{"compound": "Sc3AlO2", "space_group": "P63/mmc", "method": "r2SCAN", "volume per atom [Å3/atom]": 14.1}
{"compound": "hexagonal Si3N4(10-10) covered by tetragonal GeO2(100), coincidence cell 2", "method": "r2SCAN+rVV10", "W_sep [J m⁻²]": 1.08, "shortest nearest-neighbour distance across the interface [Å]": 1.76, "interface dipole [eV]": -1.65}
{"compound": "Y2InGe2 (201)", "space_group": "P4/mbm", "method": "r2SCAN", "surface formation energy [J m⁻²]": 0.91}
{"compound": "Ca3SiO(001) covered by MgF2(110)", "method": "r2SCAN+rVV10", "W_sep [J m⁻²]": 0.869, "shortest nearest-neighbour distance across the interface [Å]": 2.33, "interface dipole [eV]": 0.991}
{"compound": "KCl(100)/Na3OCl(100) heterojunction", "method": "r2SCAN+rVV10 with HSE06 band edges", "VBM of KCl relative to Na3OCl [eV]": -2.49, "CBM of KCl relative to Na3OCl [eV]": 0.446}
{"compound": "Ti5Ga2N", "space_group": "I4/mmm", "method": "r2SCAN", "calculated band gap [eV]": 0.00}
{"compound": "HoPtAl", "space_group": "P-62m", "method": "r2SCAN", "ΔH_f [eV per atom]": -1.25}
{"compound": "MgO(100)/Ba2PbO4(112) heterojunction, coincidence cell 2", "method": "r2SCAN+rVV10 with HSE06 band edges", "VBM of MgO relative to Ba2PbO4 [eV]": 0.669, "CBM of MgO relative to Ba2PbO4 [eV]": 4.95}
{"compound": "KF(100) covered by Na(100)", "method": "r2SCAN+rVV10", "shortest nearest-neighbour distance across the interface [Å]": 2.38, "interface dipole [eV]": 2.26}
{"compound": "AlGa3N4(010) [wurtzite (11-20)] covered by hexagonal GaN(11-20)", "method": "r2SCAN+rVV10", "W_sep [J m⁻²]": 4.53, "shortest nearest-neighbour distance across the interface [Å]": 1.89, "interface dipole [eV]": 0.0946}
{"compound": "Rb3LiGe9", "space_group": "P4", "method": "r2SCAN", "crystallographic density D_x [g/cm^3]": 3.35, "signed distance to the hull of all other phases (positive above) [meV/atom]": 79, "cohesive energy (E_coh) [eV per atom]": 3.11}
{"compound": "Sb2Te3(0001)/Ag5SbS4(110) heterojunction", "method": "r2SCAN+rVV10 with HSE06 band edges", "VBM of Sb2Te3 relative to Ag5SbS4 [eV]": 1.18, "CBM of Sb2Te3 relative to Ag5SbS4 [eV]": -0.0837}
{"compound": "Sb2Te3(0001) covered by CaF2(111), coincidence cell 2", "method": "r2SCAN+rVV10", "W_sep [J m⁻²]": 0.210, "shortest nearest-neighbour distance across the interface [Å]": 3.18, "interface dipole [eV]": -0.0220}
{"compound": "Bi2GeO5", "space_group": "Cmc21", "method": "r2SCAN", "crystallographic density D_x [g/cm^3]": 8.09, "signed distance to the hull of all other phases (positive above) [meV/atom]": 9, "cohesive energy (E_coh) [eV per atom]": 4.36}
{"compound": "I4/mmm In(001) on F-43m InSb(100)", "method": "r2SCAN+rVV10 with HSE06 band edges", "remark": "this method failed a lab check: a barrier's change between two metals on one substrate", "n-SBH [eV]": -0.0724, "p-SBH [eV]": 0.161}
{"compound": "Mo5Si3(110) covered by RuO2(101)", "method": "r2SCAN+rVV10", "W_sep [J m⁻²]": 3.43, "shortest nearest-neighbour distance across the interface [Å]": 1.84, "Φ(RuO2) − Φ(Mo5Si3) [eV]": 0.736}
{"compound": "Co2FeAl(100) covered by CrO2(100)", "method": "r2SCAN+rVV10", "W_sep [J m⁻²]": 3.42, "shortest nearest-neighbour distance across the interface [Å]": 1.74, "Φ(CrO2) − Φ(Co2FeAl) [eV]": 2.48}
{"compound": "cubic ZnS(110)/BeSe(110) heterojunction", "method": "r2SCAN+rVV10 with HSE06 band edges", "VBM of ZnS relative to BeSe [eV]": -0.540, "CBM of ZnS relative to BeSe [eV]": -0.471}
{"compound": "TaC(100) covered by ZrN(100)", "method": "r2SCAN+rVV10", "W_sep [J m⁻²]": 3.65, "shortest nearest-neighbour distance across the interface [Å]": 2.24, "Φ(ZrN) − Φ(TaC) [eV]": -1.54}
{"compound": "Fm-3m AgCl(110) on Fddd Sc2Se3(001)", "method": "r2SCAN+rVV10 with HSE06 band edges", "VBM of AgCl relative to Sc2Se3 [eV]": -1.09, "CBM of AgCl relative to Sc2Se3 [eV]": 0.0214}
{"compound": "AlN(0001)B covered by PrCd(111), coincidence cell 3", "method": "r2SCAN+rVV10", "shortest nearest-neighbour distance across the interface [Å]": 2.59, "interface dipole [eV]": -0.116}
{"compound": "Sr2PdO3(001) covered by SrF2(111)", "method": "r2SCAN+rVV10", "W_sep [J m⁻²]": 0.701, "shortest nearest-neighbour distance across the interface [Å]": 2.51, "interface dipole [eV]": 0.870}
{"compound": "Li3P(0001) covered by W2C(101)", "method": "r2SCAN+rVV10", "shortest nearest-neighbour distance across the interface [Å]": 2.00, "interface dipole [eV]": 2.25}
{"compound": "Fm-3m NbN(100) on R-3m Sb(0001)", "method": "r2SCAN+rVV10", "W_sep [J m⁻²]": 0.768, "shortest nearest-neighbour distance across the interface [Å]": 2.93, "Φ(NbN) − Φ(Sb) [eV]": -1.19}